| formula | space group | functional | calculated band gap [eV] |
|---|---|---|---|
| CuSn2Sb | R-3m | HSE06 | 0.00 |